First-principles data

formula  space group  case  method  remark  result
β-Si3N4(0001) with 6.0 NH2 and 6.0 NH per nm²  -  band of the N-H stretch of hydrogen-bonded NH2 bonded to Hf and Si (one mode per cell) at the reacting site before the step N-HfCl3* + N2H4 → N-HfCl2(NHNH2)* + HCl (earlier: HfCl4 binds at N-H and loses Cl as HCl), 1.5 nm² cell  r2SCAN+rVV10  such values missed their lab check in r2SCAN+rVV10  harmonic wavenumber 3320 cm-1; harmonic wavenumber with D in place of H 2412 cm-1
hydroxylated (0001) surface of α-quartz SiO₂ with 9.7 geminal Si-OH groups per nm²  -  etch step (*O)SiCl3 + HCl(g) + H2O(g) → *OH + H2O(g) + SiCl4(g) (HCl breaking the last Si-O back bond, with H2O as the proton's relay; once the site has reacted with 1 HCl), 1.44 nm² cell  transition-state theory on RPBE//r2SCAN+rVV10  r2SCAN+rVV10 missed its lab check on barriers; a higher saddle may lie on the way; a proton is already shared or passed in the adsorbed state  log10 of the rate constant of crossing the barrier in s⁻¹ (from the adsorbed state, 25 °C) -9.3
F-covered AlN(0001) (3 F per 4 topmost Al)  -  surface Al atom (bonded to 3 N, and to C of the adsorbate; 1.8 Å below the adsorbate-free surface's top heavy atom) beside reacted ZnEt2 (split into C2H5Zn (on F) and C2H5 (on Al)), coverage 1.00 per nm²  PBEsol ΔSCF on r2SCAN+rVV10 geometries  its lab check passed, but had no case like this; the slab has an unscreened polarization field; the slab's own field lowers the top's lines by roughly 0.55 eV against the substrate's; its calibration, in a metal, may not carry over; other products may be lower  core-level Al 2p3/2 binding energy (from the vacuum level of the adsorbate-free surface, calibrated to one measured line) 80.30 eV
gaseous AlH(CH3O)2  -  -  ωB97X-D3(BJ)  -  dipole moment 1.14 D
amorphous 3:1:2 indium-gallium-zinc oxide  -  In atom (bonded to 6 O; to 5 O without the defect; 3.99 Å from the defect) at an O vacancy holding two H (charge 0; as two H on metals; the missing O was bonded to 4 In; nearest metals In at 2.1 Å, In at 2.2 Å, In at 2.5 Å, In at 2.5 Å and Ga at 3.6 Å)  LAK on r2SCAN geometries  such values missed their lab check, which had only other elements; a learned potential made the glass  quadrupole coupling C_Q of ¹¹⁵In -372 MHz
gas-phase ion-pair formation e⁻ + InCl2(SMe) → InCl2⁻ + SMe⁺ (rearranged) + e⁻  -  -  B2GP-PLYP-D3(BJ)//ωB97X-D3(BJ)  not checked against measurements  thermochemical threshold energy at 0 K 7.34 eV
zinc-blende ZnSe  -  complex of a Se monovacancy and a Zn monovacancy, charge -2, atom: Zn with 3 Se at 2.55 to 2.61 Å and 2 Zn at 2.89 Å, 1.8 Å from the defect  HSE06 ΔSCF on r2SCAN geometries  such values missed their lab check, which had only other elements  core-level Zn 2p binding-energy shift (relative to the perfect crystal) -0.52 eV
first intermediate of hydrolytic Si-N bond scission in Si(NH₂)₂(OH)-NHSiH₃, a cluster representing silicon nitride, in water  -  4 further explicit waters, in pure water, associative path; at this point: adduct  B3LYP-D4/C-PCM  -  Si-N distance (bond to the leaving group) 1.738 Å
clean (110) facet of GaAs  -  etch step (*As)2(*AsCl)GaCl → the surface without it + GaCl(g) (GaCl leaving; once the site has reacted with 1 Cl2), 1.35 nm² cell  r2SCAN+rVV10  not checked against measurements  reaction energy (to the separated products) 2.73 eV; desorption energy of the gaseous product 1.16 eV
lanthanum-doped ZrO₂ in the polar Pca2_1 phase, La on 6.25% of cation sites with compensating V_O on 1.56% of O sites  -  clamped to the polar phase's (001) plane at +1% biaxial strain, in its own lowest orientation, one quasi-random Zr30La2O63 cell  r2SCAN+rVV10  not checked against measurements  theoretical band gap (counting any defect levels) 3.86 eV
the aqueous cleavage of the Si-N bond of SiF3-N(SiH3)2 (a cluster model of silicon nitride) by water (helped by F⁻)  -  3 further explicit waters, etchant at 1 mol/L, a second alternative to the lowest path found, associative path  ωB97M-V/SMD//B3LYP-D4  this method missed its lab check; rough, as a constrained structure stands in for a saddle; ωB97M-V's Si-N barriers are far below those from measured etch rates  Gibbs energy barrier at 25 °C (largest rise from the reactants or any minimum reached first) 37.8 kJ/mol
MoP  P6̄m2  Sn diffusion by exchange with a vacancy, on P's site, paired with a vacancy of P  r²SCAN  not checked against measurements  solute-vacancy binding energy (positive if they attract) 0.09 eV
monoclinic HfO2  P21/c  Mg on Hf's site next to interstitial Cu, charge +2, spin 1/2, about C1 symmetry, nucleus: Mg with 7 O at 2.02 to 2.44 Å and 1 Cu at 2.49 Å, part of the defect, 2.15 Å from the atom with the most spin  DD-PBE0 on HSE06 geometries  -  quadrupole coupling eQVzz/h of ²⁵Mg 5.83 MHz; net spin on the atom (in its Voronoi cell) -0.003 electrons
non-crystalline In-Zn oxide of metal composition In:Zn = 1:2  -  Zn atom (bonded to 5 O; 3.70 Å from the defect) at an O vacancy (charge +2; the missing O was bonded to 3 In and 1 Zn; nearest metals In at 2.2 Å, Zn at 2.2 Å, In at 2.5 Å, In at 2.5 Å and Zn at 3.2 Å)  r²SCAN  such values missed their lab check; a learned potential made the glass; includes a lasting rearrangement of the glass  quadrupole coupling C_Q of ⁶⁷Zn 27.0 MHz; field-gradient asymmetry η 0.30
HfF4(-111)  -  reaction Hf* + F* + H(Me2amd)(g) → Hf(Me2amd)* + HF(g) (Me2amd = N,N'-dimethylacetamidinate) at a top Hf atom (originally bonded to 6 F), 1.78 nm² cell  rev-vdW-DF2//r2SCAN+rVV10  not checked against measurements  reaction energy of the ligand's uptake -0.45 eV
adsorbate-free RuAl(110)  -  ordered monolayer of the carboxylic acid C9H18O2 (R-COOH → RCOO* + ½ H2, R = octyl), 5.32 molecules per nm², 2 per cell  r2SCAN+rVV10 on rev-vdW-DF2 geometries  this kind of calculation missed its lab check; r2SCAN+rVV10's magnetism here may be an artefact; such changes were mostly too negative  change in work function on coating -1.43 eV